[r2SCAN+rVV10] Ba8Bi3Br4Sb in R-3m, rhombohedral: energy above the ground-state hull = 45 meV/atom, E_coh per atom = 3.86 eV atom⁻¹, density = 5.34 g/cc, DFT+SOC formation energy = -1.719 eV atom⁻¹